{"formula": "Au1 Cu1 Hf4", "sg": "C2/m, monoclinic", "case": "(100) surface, 5.7 Å thick film", "xc": "DFT (PBE)", "mean NN distance [angstrom]": 2.794, "vertical distance between the film's topmost and bottommost nuclei [angstrom]": 3.342, "smallest interatomic separation [angstrom]": 2.780}